Computed values

titanium tantalum carbide TiTaC (Imma), neutral Ta vacancy, 24-atom supercell, elemental reference states by r²SCAN => E_form 4.3 eV
cadmium zinc sulfide Cd2Zn3S5 (Cm), neutral S vacancy (site 2 of 5), 30-atom supercell, elemental reference states by PBEsol => E_form 3.2 eV
Sn2PtS4Se2 (P-3m1), neutral Pt-on-Sn antisite defect, 36-atom supercell, elemental reference states by rev-vdW-DF2 => E_form -0.3 eV
potassium tin phosphide KSnP (P63mc), neutral Sn vacancy, 24-atom supercell, elemental reference states by rSCAN (remark: doubtful: it includes the strain energy of another functional's geometry) => E_form 2.8 eV
SnSiGe2 (P3m1), neutral Ge vacancy (next to 3 Ge and 1 Sn), 36-atom cell, from the pure elements by revPBE (remark: doubtful: it includes the strain energy of another functional's geometry) => E_form 1.6 eV
HfTi4N5 (R-3m), neutral H interstitial, 40-atom cell, from the pure elements by PBE (remark: doubtful: it includes the strain energy of another functional's geometry) => E_form 2.0 eV
TaNbS2Se2, neutral Se-on-S antisite defect in a sheet, 36-atom supercell, elemental reference states by PBE (remark: doubtful: it includes the strain energy of another functional's geometry) => E_form 0.4 eV
barium calcium niobium oxide BaCaNb2O6 (Amm2), neutral interstitial O, 30-atom supercell, elemental reference states by PBE => E_form -1.9 eV
PdNiGeSi (Pm), neutral Ge-on-Pd antisite defect (site 1 of 2), 32-atom supercell, elemental reference states by r²SCAN (remark: doubtful: it includes the strain energy of another functional's geometry) => E_form 3.1 eV
Ga5AlP3As3 (Pm), neutral P vacancy (site 1 of 3), 24-atom cell, from the pure elements by PBE (remark: doubtful: it includes the strain energy of another functional's geometry) => E_form 2.7 eV
2H-lead iodide (P-3m1), neutral Cu interstitial, biaxially strained by -3% in the (0001) plane, supercell of 27 atoms, lead-rich by LDA (remark: doubtful: it includes the strain energy of another functional's geometry) => E_form 1.7 eV
TiMoS2Se2 (P-6m2), neutral Se vacancy, 24-atom supercell, elemental reference states by r2SCAN+D3(BJ) => E_form 3.3 eV
FeNiF4 (Cmmm), neutral F vacancy (next to 1 Fe and 2 Ni), 24-atom cell, from the pure elements by AM05 => E_form 4.4 eV
hafnium titanium molybdenum silicide HfTiMo2Si4 (C2/m), neutral B interstitial, 32-atom supercell, elemental reference states by r²SCAN => E_form 0.6 eV
SnGe2Sb6S3Te9 (Cm), neutral Te-on-Sb antisite defect (site 2 of 4), 42-atom supercell, elemental reference states by r2SCAN+rVV10 => E_form 1.1 eV
AlInO3 (R3c), neutral O interstitial, 40-atom cell, from the pure elements by MACE-MPA-0+D3(BJ) (machine-learned potential) => E_form 2.4 eV
In4Al2As3Sb3 (P1), neutral Sb vacancy (next to 4 In), 24-atom supercell, elemental reference states by PBEsol+D3(BJ) (remark: doubtful: it includes the strain energy of another functional's geometry) => E_form 2.2 eV
HfSiC2 (R3m), neutral C-on-Si antisite defect, 28-atom supercell, elemental reference states by MACE-MPA-0 (machine-learned potential) => E_form 4.2 eV
beta-ruthenium tetraphosphide, neutral P vacancy (site 2 of 6), P-rich case, periodic cell with 30 atoms by vdW-DF-cx (remark: doubtful: it includes the strain energy of another functional's geometry) => E_form 3.1 eV
yttrium scandium indium nitride YSc3InN5 (Cm), neutral N vacancy (next to 4 Sc and 2 Y), 30-atom supercell, elemental reference states by PET-OMat-S (machine-learned potential) => E_form 3.8 eV
hafnium nitride Hf8N5 (P-4m2), neutral N vacancy (site 1 of 4), N-rich case, periodic cell with 26 atoms by PET-MAD-S 1.6 (machine-learned potential) => E_form 4.0 eV
iridium platinum palladium silicide Ir2PtPdSi4 (Pm), neutral interstitial Pd, 32-atom supercell, elemental reference states by PET-MAD-S 1.6 (machine-learned potential) => E_form 2.4 eV
aluminum arsenide (AlAs) (Cmc21), neutral As vacancy, biaxially strained by -1% in the (10-10) plane, supercell of 32 atoms, aluminum-rich by PET-OMat-S (machine-learned potential) => E_form 2.5 eV
Ga2AlAs2Sb (P1), neutral Ga vacancy (site 2 of 4), 24-atom supercell, elemental reference states by SevenNet-0 (machine-learned potential) => E_form 1.6 eV
TaSi5Ge6 (P-4m2), neutral Si-on-Ge antisite defect (site 1 of 3), 24-atom supercell, elemental reference states by PBEsol => E_form -0.1 eV
platinum palladium silicide PtPdSi2 (Pmn21), neutral Si-on-Pd antisite defect, 32-atom supercell, elemental reference states by LDA => E_form 2.9 eV
L11 PtCu (R-3m), neutral O interstitial, 32-atom cell, Pt-rich by SevenNet-0 (machine-learned potential) => E_form -0.3 eV
barium titanate (BaTiO3) (Amm2), neutral Ti vacancy, (001) biaxial strain ε = -1.6%, 30-atom cell, relative to the pure elements by RPBE (remark: doubtful: it includes the strain energy of another functional's geometry) => E_form 13.7 eV
Si5C3Ge2 (Cm), neutral Si vacancy (site 2 of 3), 30-atom supercell, elemental reference states by PBEsol (remark: doubtful) => E_form 0.1 eV
LaAuAl3 (I4mm), neutral La vacancy, 25-atom cell, from the pure elements by PET-OMat-S (machine-learned potential) => E_form 3.8 eV
Sn4Si3GeO16 (Imm2), neutral O vacancy (site 5 of 8), 24-atom supercell, elemental reference states by r²SCAN (remark: doubtful: it includes the strain energy of another functional's geometry) => E_form 4.2 eV
InGa3Se3S (P3m1), neutral H interstitial, 32-atom supercell, elemental reference states by rev-vdW-DF2 (remark: doubtful: it includes the strain energy of another functional's geometry) => E_form 1.4 eV